compound  space group  case  theory  remark  result
interstitial Zn in amorphous Zr₂Al₂O₇  -  q = 0, ensemble mean over amorphous models, lowest-energy site in each  r2SCAN  not checked against measurements; a learned potential made the glass; charge or spin leaves the guest in some cells  solution energy (against bulk Zn) 2.04 eV; solution energy (against a free Zn atom) 0.56 eV
WSi₂ (tungsten silicide)  I4/mmm  Cd(Si), chemical potentials bounded by the elemental phases or spontaneous vacancy formation, competing compounds not considered  RPBE on r²SCAN geometries  not checked against measurements; may not be converged with the cell's size  solution energy (W-rich, Cd from bulk Cd) 2.21 eV; solution energy (Si-rich, Cd from bulk Cd) 2.67 eV
PtAl2  Fm-3m  Au on Pt's site  PBEsol on r²SCAN geometries  not checked against measurements  solution energy (against bulk Au and bulk Pt) 1.17 eV
Al₃Ru₂  I4/mmm  Be(Ru)  RPBE on r²SCAN geometries  not checked against measurements  solution energy (against bulk Be and bulk Ru) 1.87 eV
MoC  P-6m2  F trapped at a vacancy of C, F next to 6 Mo and 8 C, including the vacancy's formation, F taken from HF with release of H2, removed C referred to the pure element  PBEsol on rescaled r²SCAN geometries  not checked against measurements  solution energy (without zero-point energy) 2.57 eV; solution energy (with zero-point energy from r2SCAN) 2.52 eV
Pd₂Si (dipalladium silicide)  P6̄2m  Na(Si), lowest-energy inequivalent site  RPBE on r²SCAN geometries  not checked against measurements  solution energy (against bulk Na and bulk Si) 1.73 eV
IrSi  Pnma  He trapped at a vacancy of Si, He next to 6 Ir and 2 Si, including the vacancy's formation, He taken from He gas, removed Si referred to the pure element  r²SCAN+rVV10 on rescaled r²SCAN geometries  not checked against measurements  solution energy (without zero-point energy) 5.16 eV; solution energy (with zero-point energy from r2SCAN) 5.23 eV
interstitial Be in amorphous W₂C  -  relaxation started from the biggest holes in the network, averaged over sites  r2SCAN  not checked against measurements; a learned potential made the glass; the glass settled further at some sites  solution energy (against bulk Be) -0.29 eV
Mo₂C (molybdenum hemicarbide)  Pbcn  Fe(Mo), chemical potentials bounded by the elemental phases or spontaneous vacancy formation, competing compounds not considered  r2SCAN  not checked against measurements  solution energy (Mo-rich, Fe from bulk Fe) 0.90 eV; solution energy (C-rich, Fe from bulk Fe) 0.65 eV
TaTiN₂  I4₁/amd  Cr(Ti), ordered alloy  optB86b-vdW on r²SCAN geometries  not checked against measurements  solution energy (against bulk Cr and bulk Ti) 2.96 eV
interstitial Mn in amorphous Si₃N₄  -  in charge state +3, EF = (E_VBM + E_CBM)/2, averaged over the most favourable site per cell  PBEsol on r²SCAN geometries  not checked against measurements; a learned potential made the glass; charge or spin leaves the guest in some cells; the guest binds to a flaw of the glass in some cells; the glass settled further in some cells; this method may prefer other sites  solution energy (against bulk Mn) 3.02 eV; solution energy (against a free Mn atom) -1.53 eV
amorphous Na2Si2O5  -  one Ar atom, at one cell's lowest site, centred 2.82 Å from the nearest atom of the undisturbed glass, closest contact Ar to Na 2.89 Å  PBE0-D3(BJ) on r²SCAN+rVV10 geometries  not checked against measurements; a learned potential made the glass  solution energy (from the free gas, negative if bound) -0.04 eV
MoSi2  I4/mmm  interstitial In  PBEsol on r²SCAN geometries  not checked against measurements; may not be converged with the cell's size; a lower, disordered structure isn't counted; it pushes an atom of Si off its site  solution energy (against bulk In) 7.24 eV
a-GeS₂  -  one HCl molecule, guest in the most stable position of one cell, its centre 3.56 Å from the nearest atom of the empty glass, nearest guest–host pair H–S at 2.33 Å  PBE0-D3(BJ) on r²SCAN+rVV10 geometries  not checked against measurements; a learned potential made the glass; for the intact gas, which may also react with the glass  solution energy (from the free gas, negative if bound) -0.46 eV
interstitial Rh in amorphous SrTiO₃  -  in charge state -1, EF = (E_VBM + E_CBM)/2, averaged over the most favourable site per cell  r2SCAN  not checked against measurements; a learned potential made the glass  solution energy (against bulk Rh) 3.20 eV; solution energy (against a free Rh atom) -2.21 eV
interstitial La in amorphous HfSiO₄  -  in charge state +3, EF = (E_VBM + E_CBM)/2, averaged over the most favourable site per cell  DD-PBE0 on r²SCAN geometries  not checked against measurements; a learned potential made the glass; the glass settled further in some cells  solution energy (against a free La atom) -9.83 eV